Simulation summary

At the r2SCAN on HSE06 geometries level, Cl on O's site next to N on O's site in alpha-Al2O3 (R-3c) (charge +1, spin 1/2, about C1 symmetry, nucleus: O with 4 Al at 1.86 to 1.98 Å, 2.71 Å from the atom with the most spin) shows a ¹⁷O CQ of 2.22 MHz and a spin-up minus spin-down electron count in the atom's Voronoi cell of 0.017 electrons. At the r2SCAN on HSE06 geometries level, the yttrium–hydrogen complex (Y_{Hf}–H_{i}) in hafnon (hafnium orthosilicate) (charge -1, spin 1/2, about C1 symmetry, nucleus: O with 1 Si at 1.65 Å and 2 Hf at 2.13 to 2.20 Å, 2.11 Å from the atom with the most spin) (remark: this charge is never the stable one; the sign means little, as η is near 1) shows a ¹⁷O CQ of 2.54 MHz. At the r2SCAN on HSE06 geometries level, the boron–lithium complex (B_{Si}–Li_{i}) in alpha-quartz silicon dioxide (charge +1, spin 1/2, about C1 symmetry, nucleus: O with 2 Si at 1.60 to 1.63 Å, 2.51 Å from the atom with the most spin) shows a ¹⁷O CQ of -4.74 MHz and a spin-up minus spin-down electron count in the atom's Voronoi cell of 0.090 electrons. According to r2SCAN on HSE06 geometries, the carbon–titanium complex (C_{O}–Ti_{Hf}) in ferroelectric orthorhombic hafnia (charge -1, spin 1/2, on the O site with 3 Hf at a mean 2.10 Å, about C1 symmetry, nucleus: O with 3 Hf at 2.08 to 2.18 Å and 1 Ti at 2.38 Å, 2.79 Å from the atom with the most spin) (remark: this charge is never the stable one; the electron may be partly the host's own) has a ¹⁷O CQ of -1.50 MHz and a spin-up minus spin-down electron count in the atom's Voronoi cell of 0.033 electrons. At the r2SCAN on HSE06 geometries level, the aluminum–fluorine complex (Al_{Zr}–F_{O}) in monoclinic zirconium dioxide (No. 14) (charge +1, spin 1/2, on the O site with 3 Zr at a mean 2.09 Å, about C1 symmetry, nucleus: O with 1 Al at 1.98 Å and 3 Zr at 2.15 to 2.34 Å, 2.68 Å from the atom with the most spin) (remark: a lower, rearranged state exists) shows a ¹⁷O CQ of 1.09 MHz and a spin-up minus spin-down electron count in the atom's Voronoi cell of 0.028 electrons. At the r2SCAN on HSE06 geometries level, a scandium-on-tin substitution in cassiterite (stannic oxide) (charge +1, spin 1, about C2v symmetry, nucleus: O with 2 Sn at 2.18 Å and 1 Sc at 2.27 Å, with the most spin, mean of 2 alike) shows a ¹⁷O CQ of -10.8 MHz and a spin-up minus spin-down electron count in the atom's Voronoi cell of 0.752 electrons. According to r2SCAN on HSE06 geometries, the iron–zinc complex (Fe_{Ga}–Zn_{Ga}) in monoclinic gallium(III) oxide (charge +1, spin 3/2, on the Ga site with 4 O at a mean 1.84 Å and the Ga site with 6 O at a mean 2.00 Å, about C1 symmetry, nucleus: O with 1 Fe at 1.81 Å and 2 Ga at 1.93 to 2.07 Å, 1.81 Å from the atom with the most spin) (remark: the ground state is unsure) has a ¹⁷O CQ of -5.65 MHz and a spin-up minus spin-down electron count in the atom's Voronoi cell of 0.120 electrons. According to r2SCAN on HSE06 geometries, a molybdenum-on-zinc substitution in zinc(II) oxide (ZnO) (charge +3, spin 1/2, about Cs symmetry, nucleus: O with 4 Zn at 1.94 to 1.98 Å, 4.02 Å from the atom with the most spin, mean of 2 alike) (remark: the sign means little, as η is near 1) has a ¹⁷O CQ of -0.32 MHz. At the r2SCAN on HSE06 geometries level, Cr on Ti's site in anatase TiO2 (I41/amd) (charge +1, spin 1/2, about Cs symmetry, nucleus: O with 1 Cr at 1.90 Å and 2 Ti at 1.96 to 1.98 Å, 1.9 Å from the atom with the most spin, mean of 2 alike) shows a ¹⁷O CQ of -3.14 MHz and a spin-up minus spin-down electron count in the atom's Voronoi cell of 0.019 electrons. According to PBEsol on HSE06 geometries, the lanthanum–tungsten complex (La_{Zr}–W_{Hf}) in ordered Hf0.5Zr0.5O2 (No. 7) (polar orthorhombic phase, Hf and Zr in alternate (001) planes, charge -3, spin 1, about C1 symmetry, nucleus: O with 1 Hf at 2.02 Å, 1 W at 2.10 Å and 1 La at 2.40 Å, 2.1 Å from the atom with the most spin) (remark: the sign means little, as η is near 1) has a ¹⁷O CQ of -2.16 MHz. At the r2SCAN on HSE06 geometries level, the gallium–fluorine complex (Ga_{In}–F_{i}) in bixbyite indium(III) oxide (No. 206) (charge 0, spin 1/2, on the In site with 6 O at a mean 2.18 Å, about C1 symmetry, nucleus: O with 1 Ga at 1.95 Å and 2 In at 2.24 to 2.32 Å, with the most spin) shows a ¹⁷O CQ of -11.6 MHz and a spin-up minus spin-down electron count in the atom's Voronoi cell of 0.783 electrons. According to r2SCAN on HSE06 geometries, the nitrogen–sodium complex (N_{O}–Na_{Mg}) in magnesia (MgO) (charge +1, spin 1/2, about Cs symmetry, nucleus: O with 6 Mg at 2.09 to 2.17 Å, 2.7 Å from the atom with the most spin, mean of 2 alike) (remark: this charge is never the stable one; the sign means little, as η is near 1) has a ¹⁷O CQ of 0.80 MHz. According to r2SCAN on HSE06 geometries, the carbon–oxygen complex (C_{N}–O_{N}) in sinoite (disilicon dinitride oxide) (charge +1, spin 1/2, about C1 symmetry, nucleus: O with 2 Si at 1.61 to 1.63 Å, 2.76 Å from the atom with the most spin) has a ¹⁷O CQ of -4.90 MHz and a spin-up minus spin-down electron count in the atom's Voronoi cell of 0.023 electrons. According to r2SCAN on HSE06 geometries, a nickel-on-yttrium substitution in C-type yttria (charge 0, spin 1/2, on the Y site with 6 O at a mean 2.28 Å, about Ci symmetry, nucleus: O with 3 Y at 2.20 to 2.25 Å and 1 Ni at 2.33 Å, 2.33 Å from the atom with the most spin, mean of 2 alike) has a ¹⁷O CQ of -2.75 MHz and a spin-up minus spin-down electron count in the atom's Voronoi cell of 0.084 electrons. At the r2SCAN on HSE06 geometries level, an iridium-on-titanium substitution in tetragonal STO (charge +2, spin 3/2, about C1 symmetry, nucleus: O with 1 Ir at 1.91 Å, 1 Ti at 2.08 Å and 2 Sr at 2.68 to 2.77 Å, 1.91 Å from the atom with the most spin, mean of 2 alike) (remark: some of the distortion may be the host's own) shows a ¹⁷O CQ of -4.92 MHz and a spin-up minus spin-down electron count in the atom's Voronoi cell of 0.197 electrons. According to r2SCAN on HSE06 geometries, a vacancy of Si in ZrSiO4 (I41/amd) (charge 0, spin 1, about C1 symmetry, nucleus: O with 1 O at 1.20 Å and 2 Zr at 2.46 to 2.68 Å, 1.2 Å from the atom with the most spin) (remark: a lower, rearranged state exists; the state is in doubt) has a ¹⁷O CQ of -10.4 MHz and a spin-up minus spin-down electron count in the atom's Voronoi cell of 0.795 electrons. According to PBEsol on HSE06 geometries, the hafnium–vacancy complex (Hf_{La}–V_{O}) in hexagonal lanthana (No. 164) (charge 0, spin 1/2, on the O site with 4 La at a mean 2.39 Å, about Cs symmetry, nucleus: O with 1 Hf at 2.04 Å and 3 La at 2.38 to 2.47 Å, 2.45 Å from the atom with the most spin, mean of 2 alike) (remark: this charge is never the stable one; the sign means little, as η is near 1) has a ¹⁷O CQ of 0.64 MHz.